Calculated properties

amorphous In-Ga-Zn-O (In:Ga:Zn = 2:2:1), In atom (with a share of the trapped electrons; neighbours O at 2.11, 2.19, 2.22 and 2.24 Å; nearest metal In at 2.86 Å; 2.38 Å from the defect) at interstitial H (charge -1; as a hydroxyl; nearest metals Ga at 2.3 Å, In at 2.4 Å, In at 2.4 Å, Zn at 2.5 Å and Ga at 2.5 Å)
functional: LAK ΔSCF on r2SCAN geometries
remark: not checked against measurements; a learned potential made the glass; it may ionize in a larger cell; metals trap two of the electrons, and in HSE06 such forms are almost never as stable as charge +1; without the cell's charged background, about 0.2 eV higher per unit of positive charge
In 3d chemical shift in binding energy, referenced to the average of all In sites in the defect-free film: -0.78 eV

amorphous InGaZnO4 with a low mass density of 4.75 g cm⁻³, In atom (neighbours O at 2.06, 2.09, 2.09, 2.14 and 2.29 Å; nearest metal Ga at 2.94 Å; 2.35 Å from the defect) at an O vacancy (charge +2; the missing O was bonded to 3 In; nearest metals In at 2.3 Å, In at 2.5 Å, In at 2.7 Å, Ga at 3.2 Å and Ga at 3.6 Å)
functional: HSE06 ΔSCF on r2SCAN geometries
remark: not checked against measurements; a learned potential made the glass; without the cell's charged background, about 0.2 eV higher per unit of positive charge
In 3d chemical shift in binding energy, referenced to the average of all In sites in the defect-free film: 0.55 eV

amorphous In-Ga-Zn-O (In:Ga:Zn = 10:1:1), In atom (with a share of the trapped electrons; neighbours O at 2.11, 2.23, 2.25 and 2.27 Å; nearest metal In at 2.83 Å; 3.62 Å from the defect) at interstitial H (charge -1; as a hydroxyl; nearest metals Ga at 2.4 Å, In at 2.8 Å, In at 3.0 Å, In at 3.1 Å and In at 3.1 Å)
functional: HSE06 ΔSCF on r2SCAN geometries
remark: not checked against measurements; a learned potential made the glass; metals trap two of the electrons, and in HSE06 such forms are almost never as stable as charge +1; includes a lasting rearrangement of the glass; without the cell's charged background, about 0.2 eV higher per unit of positive charge
In 3d chemical shift in binding energy, referenced to the average of all In sites in the defect-free film: -0.18 eV

amorphous InGaO_x (In/Ga = 1/2), In atom (neighbours O at 2.11, 2.13, 2.15 and 2.19 Å; H at 1.83 Å; nearest metal Ga at 3.09 Å; 1.83 Å from the defect) at an O vacancy holding one H (charge +1; as H on metal; the missing O was bonded to 1 In and 3 Ga; nearest metals Ga at 2.1 Å, Ga at 2.1 Å, In at 2.2 Å, Ga at 2.4 Å and Ga at 3.2 Å)
functional: r2SCAN ΔSCF
remark: not checked against measurements; a learned potential made the glass; without the cell's charged background, about 0.2 eV higher per unit of positive charge
In 3d chemical shift in binding energy, referenced to the average of all In sites in the defect-free film: 0.27 eV